Computed values

Calculations on monoclinic SnCa2GeSe4 [P2/m] (-2.25% biaxial (001) strain at constant perpendicular cell length) with GGA-PBEsol (remark: doubtful) yield an average high-frequency dielectric constant of 10.73 and a mean long-wavelength refractive index of 3.275. Calculations on monoclinic ZnSiPSb [Cc] with r²SCAN+D3(BJ)-ATM (remark: doubtful) yield an average high-frequency dielectric constant of 12.24 and a mean long-wavelength refractive index of 3.499. With GGA-PBEsol, we obtain for orthorhombic AgRb3F4 [Immm] an average high-frequency dielectric constant of 2.454 and a mean long-wavelength refractive index of 1.567. With GGA-PBEsol, we obtain for FrAgO2 [Cmcm] an average high-frequency dielectric constant of 4.180 and a mean long-wavelength refractive index of 2.045. With r²SCAN, we obtain for trigonal AgLaRb2I6 [P-3m1] (in the Cs2LaAgI6 lattice) an average high-frequency dielectric constant of 3.502, a mean long-wavelength refractive index of 1.871 and an optical birefringence (extraordinary minus ordinary) of 0.055. With LDA, we obtain for tetragonal InFrO2 [I-42d] an average high-frequency dielectric constant of 4.153, a mean long-wavelength refractive index of 2.038 and an optical birefringence (extraordinary minus ordinary) of -0.037. Calculations on Ca2SnSe3 [P-3m1] with GGA-PBEsol (remark: doubtful) yield an average high-frequency dielectric constant of 8.414, a mean phonon thermal conductivity κ_ph at a temperature of 300 K of 2.641 W/(m·K), a basal-plane (⊥ c) lattice thermal conductivity at T = 300 K of 2.663 W/(m·K), a lattice thermal conductivity κ_L along c at 300 K of 2.598 W/(m·K), an isotopically pure lattice thermal conductivity κ_pure at 300 K, averaged over x, y and z of 2.695 W/(m·K) and a mean long-wavelength refractive index of 2.901. With HLE16, we obtain for monoclinic NaTlTeBr4Cl2 [C2] an average high-frequency dielectric constant of 3.093 and a mean long-wavelength refractive index of 1.759. With GGA-PBEsol, we obtain for monoclinic GaAlS3 [Cc] an average high-frequency dielectric constant of 5.726 and a mean long-wavelength refractive index of 2.393. Calculations on triclinic V2Ca2O7 [P-1] ((001) plane strained biaxially by +2%) with r²SCAN+D3(BJ)-ATM yield an average high-frequency dielectric constant of 3.728 and a mean long-wavelength refractive index of 1.931. With GGA-PBEsol, we obtain for rhombohedral Tl2O6BrCl [R3m] an average high-frequency dielectric constant of 3.661, a mean long-wavelength refractive index of 1.913 and an optical birefringence (extraordinary minus ordinary) of -0.185. With r²SCAN+D4, we obtain for K2NaLiTe2 [P-4m2] an average high-frequency dielectric constant of 3.968, a mean long-wavelength refractive index of 1.992 and an optical birefringence (extraordinary minus ordinary) of -0.033.